We ran r2SCAN on Ni₂MgCe₂ in P4/mbm, tetragonal and found that its states at the Fermi level per eV per atom of its element (Ce 5d) is 0.80, its states at the Fermi level per eV per atom of its element (Ce 4f) is 1.80 and its states at the Fermi level per eV per atom of its element (Ni 3d) is 0.20.